Calculated properties

HSE predicts that intermetallic WMoRhCu [Pmmm] has an incompressibility of 268 GPa.
r²SCAN predicts that tantalum tungsten vanadium sulfide (TaWV₂S₈) [Pmm2] ((010) in-plane biaxial strain of +1.6%) has a magnetic moment per atom of 0.21 Bohr magnetons per atom.
GW (G0W0 from HSE06) gives Ca1 Cl1 N1 Sr1 [P6₃mc] a calculated lowest direct band-gap energy E_dir of 3.990 eV.
evGW0@r2SCAN gives Ge1 O6 Se1 Sr1 [P312] a calculated lowest direct band-gap energy E_dir of 6.084 eV.